Ca2GaIrO6 (P21/c) by r²SCAN => mean local plus induced spin moment per Ir atom 2 Bohr magnetons
RuFeMn6 (Cmmm) by r²SCAN => partial DOS of Mn 3d states at EF per eV and Mn atom 0.28, partial DOS of Fe 3d states at EF per eV and Fe atom 0.29, partial DOS of Ru 4d states at EF per eV and Ru atom 0.19
C8H9CuF8N4Sb (P4/nmm) by r2SCAN+rVV10 => hole effective mass mh* in the (001) plane 5.5 m_e, hole effective mass along the c axis 1.2 m_e
Ca2Cu2Ag (P4/mbm) by r²SCAN => CIELAB lightness 87, CIELAB red-green coordinate a* -6, CIELAB yellow-blue coordinate b* 11, CIELAB chroma C* 13
In3Hf2Sc (P4/mmm) by r²SCAN => density of states at the Fermi energy 0.51 per eV per atom
TiLiCsSe3 (Cmcm) by r2SCAN+rVV10 => energy separation ΔE to the next valence band 0.04 eV
CrRaF4 (I4/mcm) by HSE => calculated bandgap energy 4.37 eV
Pd2SrS3 (P4_12_12) by r²SCAN => principal EFG component Vzz at the Sr site -4.27 ×10²¹ V/m², EFG asymmetry parameter η at the Sr site 0.39, size of the Sr NMR quadrupolar coupling CQ 31.5 MHz, highest zero-field quadrupole resonance frequency of the Sr nuclei 5.18 MHz